{"formula": "K4H2S", "sg": "I41/amd", "xc": "r²SCAN+rVV10", "⟨V_Bader⟩(K) [Å3]": 24.0, "⟨V_Bader⟩(H) [Å3]": 22.5, "⟨V_Bader⟩(S) [Å3]": 45.0}
{"formula": "Yb(OH)2Cl", "sg": "Pnma", "xc": "r²SCAN+rVV10", "elastic constant C44 [GPa]": 54.4, "elastic constant C55 [GPa]": 21.7, "elastic constant C66 [GPa]": 33.7}
{"formula": "MgNb2Ir3Sb3", "sg": "Cc", "xc": "r2SCAN", "elastic constant C11 [GPa]": 264, "elastic constant C12 [GPa]": 115, "elastic constant C13 [GPa]": 109, "elastic constant C22 [GPa]": 261, "elastic constant C23 [GPa]": 114, "elastic constant C33 [GPa]": 267}
{"formula": "Ti5Ga3", "sg": "P63/mcm", "xc": "r2SCAN", "K_0 [GPa]": 126}